DFT results

crystal  symmetry  case  theory  remark  result  experiment
GeSi₃TaTi  C2  under 6 GPa  MS2  -  density of states within about 0.2 eV of the Fermi level 0.237 states/eV per atom  -
antifluorite Mg₂Si  -  -  PBEsol  -  bulk modulus 56 GPa  bulk modulus = 57 GPa
CaSrTi2O6  Pmm2  +0.75% uniaxial strain along [100]  PBE  -  lattice constant a 3.911 Å; lattice constant b 7.755 Å; lattice constant c 4.047 Å; density 4.321 g/cm³; mean distance to the nearest neighbour 2.019 Å; shortest distance from Ca to its first shell of neighbours 2.436 Å  -
In3GaAl2Sb6  P3m1  -  PET-OMat-S (machine-learned potential)  -  volume 33 Å³/atom  -
Al₈MoTi₃  Amm2  -0.75% [100] uniaxial strain  EAM (force field)  -  volume 17 Å³/atom  -
OZn  -  -  PBEsol+D3(BJ)  -  lowest optical phonon at the zone centre (negative if imaginary) 85.32 cm⁻¹  -
BiI₆Sb  -  2D sheet, uniaxial strain of -1% parallel to the shortest primitive vector  HSE06  -  calculated smallest direct gap 3.043 eV  -
GeN₄Si₂  P2₁/m  +1% [100] uniaxial strain  LDA  -  lattice constant a 7.778 Å; lattice constant b 2.947 Å; lattice constant c 7.726 Å; density 4.003 g/cm³; mean distance to the nearest neighbour 1.742 Å; shortest distance from Ge to its first shell of neighbours 1.806 Å  -
MoSe₄W  -  2D sheet  PBE  -  lattice constant a 3.320 Å; lattice constant b 5.751 Å; mean distance to the nearest neighbour 2.543 Å; height between the outermost atoms 3.348 Å  -
Ge₆PbSn  P3m1  -  PET-OMat-S (machine-learned potential)  without LO-TO splitting  highest zone-center phonon 268 cm-1  -
cuprite (Cu₂O)  -  shear strain of +3% between the [001] and [110] directions  PBE  -  energy relative to the unstrained cell 0.292 meV/atom; shear stress 0.224 GPa  -
ScGaAl2N4  Pm  -0.8% biaxial strain in the (001) plane  PBE  doubtful  hole mass (harmonic mean over directions) 1.450 m_e  -